Simulation summary

Q: What does r2SCAN+rVV10 give for monoclinic In2PdO4 (No. 14)?
A: The density is 7.72 g/cm³ and the cohesive energy is 4.49 eV/atom.

Task: estimate the r2SCANh result for monoclinic Ga15AgAs15I (No. 8) (NSP calculation).
Answer: formation energy -0.4 eV/atom

Q: What does r2SCAN+rVV10 give for rhombohedral SnCaSeS (No. 160)?
A: The magnetic moment is 0.0 μB/atom.

Task: estimate the r2SCAN result for tetragonal Be4Pd3Ni (No. 123).
Answer: magnetic moment 0.0 μB/atom

Task: estimate the r2SCAN+rVV10 result for Sc2Ta2W3Re2 (P-3m1).
Answer: magnetic moment 0.0 μB/atom

Task: estimate the r2SCAN result for NaWN2 (P63/mmc).
Answer: volume 11 Å³/atom

Task: estimate the r2SCAN+rVV10 result for orthorhombic Ba20CsO20 (No. 65).
Answer: formation energy -2.7 eV/atom

Q: What does r2SCAN give for trigonal Al3CuHfSc (No. 164)?
A: The magnetic moment is 0.0 μB/atom.

Q: What does r2SCAN+U give for monoclinic Cu2GdO4 (No. 15)?
A: The volume is 11 Å³/atom.

Q: What does r2SCAN give for MoAlB MAB phase (Cmcm)?
A: The density is 6.41 g/cm³, the energy above competing phases is -44 meV/atom, the cohesive energy is 5.62 eV/atom and the states at Fermi level is 0.22 per eV per atom.
Experimentally, MoAlB (Cmcm) has a density of 6.373 g/cm³.

Task: estimate the r2SCAN result for Sc2ZrB5 (Cmcm).
Answer: density 4.47 g/cm³, energy above competing phases 63 meV/atom, cohesive energy 6.44 eV/atom and states at Fermi level 0.38 per eV per atom

Task: estimate the r2SCAN result for trigonal Al5Cu2PtNi2 (No. 156).
Answer: bulk modulus 143 GPa

Task: estimate the r2SCAN result for the (211) facet of cubic Ru4Ac3Ge13 (No. 223) (remark: perhaps lowered by a distortion).
Answer: surface energy 1.0 J/m2

Q: What does r2SCAN give for the (0001) facet of trigonal ZnGeWO6 (No. 149)?
A: The surface energy is 0.5 J/m2.

Q: What does r2SCAN+rVV10 give for orthorhombic Cu26Na3 (No. 63)?
A: The density is 7.10 g/cm³, the energy above competing phases is 27 meV/atom, the cohesive energy is 3.79 eV/atom and the states at Fermi level is 0.31 per eV per atom.

Q: What does HSE06 give for Mg2Sc2Ti2O9 (P-3c1)?
A: The volume is 11 Å³/atom.